Computed values

Q: What does r2SCAN, from the Fermi surface give for Al2Os3Mo in P-3m1, trigonal?
A: The mean plasma energy ħω_p is 1.91 eV.